{"compound": "α-Al2O3", "space_group": "R-3c", "system": "interstitial Al, charge -2, spin 1/2, about C3 symmetry", "method": "r2SCAN on HSE06 geometries", "remark": "the state is in doubt", "net spin on all the Al atoms [electrons]": 0.67, "net spin on all the O atoms [electrons]": 0.33}
{"compound": "splitting of a free SiF₃(SH) molecule into neutral SiF₂(SH) and F fragments", "method": "r2SCAN-D4//ωB97X-D3(BJ)", "remark": "not checked against measurements", "bond dissociation energy at 0 K [eV]": 6.68}
{"compound": "sinoite (Si₂N₂O)", "system": "oxygen-on-nitrogen antisite, charge -2, spin 1/2, about C1 symmetry, nucleus: Si with 1 O at 1.71 Å and 2 N at 1.78 to 1.82 Å, 2.58 Å from the atom with the most spin", "method": "PBEsol on HSE06 geometries", "remark": "this charge is never the stable one; the isotropic part lacks core polarization", "isotropic ²⁹Si hyperfine coupling a [MHz]": 58.0, "axial ²⁹Si hyperfine coupling b (A∥ = a + 2b) [MHz]": -15.4}
{"compound": "an extra Hf atom in amorphous TaN", "system": "relaxed from the largest voids, mean over sites", "method": "RPBE on r2SCAN geometries", "remark": "not checked against measurements; a learned potential made the glass", "solution energy (against bulk Hf) [eV]": -0.54}
{"compound": "Rh₃Ca₄H₁₂", "space_group": "Im3̄m, #229", "method": "r2SCAN meta-GGA", "lattice constant a [Å]": 7.259}
{"compound": "bare (100) face of MgO", "system": "surface O atom (bonded to 5 Mg, and to Ga of the adsorbate; 0.2 Å above the adsorbate-free surface's top heavy atom) beside intact adsorbed GaMe3, coverage 0.71 per nm²", "method": "PBEsol ΔSCF on r2SCAN+rVV10 geometries", "remark": "its lab check passed, but had no case like this", "core-level O 1s binding energy (from the vacuum level of the adsorbate-free surface, calibrated to one measured line) [eV]": 534.57, "core-level O 1s binding-energy shift (relative to the substrate's own line) [eV]": 0.53}
{"compound": "the gas-phase dissociative electron attachment e⁻ + NbO(NH2)3 → NbO(NH2)2 + NH2⁻", "method": "PBE0-D3(BJ)//ωB97X-D3(BJ)", "remark": "not checked against measurements; a structure keeps a stray imaginary mode", "thermochemical threshold energy at 0 K [eV]": 3.39}
{"compound": "β-Si3N4", "space_group": "P63/m", "system": "Ga on Si's site", "method": "DD-RSH-CAM", "remark": "a further charge may be stable; this method missed its lab check", "highest stable charge [e]": 0.00, "lowest stable charge [e]": -1}
{"compound": "wurtzite GaN", "space_group": "P63mc", "system": "interstitial Ti", "method": "r2SCAN with HSE06 band edges", "remark": "a lower state may be missing; an unsure finite-size correction; such peaks were too low in GaN", "emission peak if radiative (hole capture at charge +2) [eV]": 1.07}
{"compound": "a free-standing (111) film of 5 cation layers cut from polar orthorhombic (Pca21) HfO2", "system": "polar axis c, at +1.5% biaxial strain, bare", "method": "LDA on r2SCAN+rVV10 geometries", "remark": "not checked against measurements", "energy of the equally strained crystal that it was cut from relative to the bulk monoclinic (P21/c) phase without strain [meV per cation]": 84.3, "vacuum level at the polarization's positive face minus that at its negative face [eV]": -1.64}
{"compound": "neutral loss of CO on electron ionization of gas-phase FeH₂(CO)₂ (giving rearranged FeH₂(CO)⁺ + 2e⁻)", "method": "PBE0-D3(BJ)//ωB97X-D3(BJ)", "remark": "not checked against measurements", "thermochemical threshold energy at 0 K [eV]": 7.98}
{"compound": "InGaZnO4 (R3m) with Ta on 25% of the Zn sites (3.1×10²¹ cm⁻³)", "system": "crystal with Ga and Zn in separate layers, periodic array of neutral dopants, at the undoped r2SCAN lattice, site symmetry m, no spin-orbit coupling", "method": "r2SCAN meta-GGA", "remark": "not checked against measurements; another form is close in energy, and other methods may prefer it; the Fermi level is uncertain", "Fermi level above the conduction band edge [eV]": 2.534}
{"compound": "otherwise H-terminated Ge(110)", "system": "band of the Ge-H stretch of GeH bonded to two Ge (one mode per cell) at the reacting site after the step GeH3* → GeH* + H2(g) (at two bonded surface atoms (Ge-GeH3 and Ge-H)), 1.4 nm² cell", "method": "DFT (PBEsol)", "remark": "not checked against measurements; the product may have lower forms", "infrared intensity (per cell, field normal to the surface) [km/mol]": 8.5}
{"compound": "O vacancy with extra NH, near the a-SiO₂/a-InGaZnO₄ interface", "system": "6.4 Å into the amorphous InGaZnO4 from interface 1", "method": "HSE06 hybrid DFT", "remark": "one site in one model; the passivant doesn't stay bonded at the defect; includes a wider rearrangement of the stack; an unsure charge correction; this method missed its lab check", "transition level above valence band of amorphous InGaZnO4 (+4/+3) [eV]": 1.09}
{"compound": "amorphous 2:1:3 indium-gallium-zinc oxide", "system": "Zn atom (bonded to 4 O at 1.93 to 2.10 Å), defect-free, quenched sample 2", "method": "LAK on r2SCAN geometries", "remark": "such values missed their lab check; a learned potential made the glass; the sign means little, as η is near 1", "quadrupole coupling C_Q of ⁶⁷Zn [MHz]": -19.0}
{"compound": "gaseous RhCp(CO)(N2)", "method": "PBE0-D3(BJ)", "dipole moment [D]": 2.40, "HOMO energy [eV]": -5.69, "calculated HOMO-LUMO gap [eV]": 4.61, "zero-point energy [kJ/mol]": 265.1, "standard entropy at 298 K [J/(mol K)]": 407, "harmonic wavenumber of the strongest infrared band [cm-1]": 2095}
{"compound": "amorphous 5:1:3 indium-gallium-zinc oxide", "system": "O atom (bonded to 1 In, 1 Ga and 2 Zn at 1.87 to 2.31 Å), defect-free, quenched sample 4", "method": "LAK on r2SCAN geometries", "remark": "such values missed their lab check; a learned potential made the glass", "quadrupole coupling C_Q of ¹⁷O [MHz]": 3.50}
{"compound": "amorphous In-Ga-Zn oxide (In:Ga:Zn = 5:1:6)", "system": "Zn atom (bonded to 4 O; 2.89 Å from the defect) at an O vacancy (charge +2; the missing O was bonded to 1 In and 3 Zn; nearest metals Zn at 1.8 Å, Zn at 2.4 Å, Zn at 2.5 Å, Zn at 2.9 Å and In at 3.2 Å)", "method": "HSE06 on r2SCAN geometries", "remark": "such values missed their lab check; a learned potential made the glass", "quadrupole coupling C_Q of ⁶⁷Zn [MHz]": -8.9}
{"compound": "PH3 adsorbed on bare β-Ga2O3(010)", "system": "coverage 0.73 per nm², intact", "method": "r2SCAN+rVV10", "remark": "the surface is metastable, as it has a lower form", "net Bader charge on the adsorbate [e]": 0.23, "vacuum level shift on adsorption [eV]": -0.75}
{"compound": "TiAl3", "space_group": "I4/mmm", "system": "Hf on Ti's site", "method": "r2SCAN meta-GGA", "remark": "not checked against measurements", "solution energy (against bulk Hf and bulk Ti) [eV]": 0.14}
{"compound": "O-adsorbed diamond(100) (θ = 4.0 O/nm², clean starting surface: 2×1, symmetric dimers)", "system": "reaction H2O(g) → O(surface) + H2(g), 1.01 nm² cell", "method": "r2SCAN+rVV10", "remark": "this method missed its lab check on metals; a rebuilt layer, which a real surface needn't reach; its electronic state is in doubt; r2SCAN+rVV10's magnetism here may be an artefact", "mean reaction energy (from zero up to this coverage) [eV]": -0.43}
{"compound": "HCl adsorbed on the (101̄2) facet of NbSi₂ with Si as the terminating layer", "method": "optB88-vdW//rev-vdW-DF2", "remark": "the same calculation in rev-vdW-DF2 missed its lab check", "adsorption energy (negative if bound) [eV]": -0.27}
{"compound": "CoSi2", "space_group": "Fm-3m", "system": "interstitial Ru", "method": "RPBE + defect scattering theory", "remark": "not checked against measurements", "residual resistivity in the dilute limit [μΩ cm per at.%]": 9.84}
{"compound": "monoclinic HfO2(010) between TiN(001) electrodes with 7.5 more O per nm²", "system": "O atom (bonded to 4 Hf at 2.06 to 2.81 Å; 4.6 Å into the monoclinic HfO2(010) from the electrode's outer plane) in a stack", "method": "r2SCAN ΔSCF", "remark": "atoms' shifts narrowly missed their lab check; one small model of the interface; the oxide's binding energies are probably too high", "core-level O 1s binding energy (from the Fermi level, calibrated to one measured line) [eV]": 530.61}